DFT results

When FeRhAl2 in Fm-3m, no. 225 (NM calculation) is calculated with DFT-r2SCAN, the volume per atom is 12.4 Å^3/atom.

When MgAl2Se4 in Pm is calculated with r2SCAN+rVV10, the volume per atom is 25.2 Å^3/atom.

We ran r2SCAN+rVV10 on Ni3PdSb3 in P-3m1, no. 164 and found that its volume per atom is 16.9 Å^3/atom.

We ran DFT-r2SCAN on Ca2Fe3RuGe4 in P1, no. 1 and found that its volume per atom is 17.4 Å^3/atom.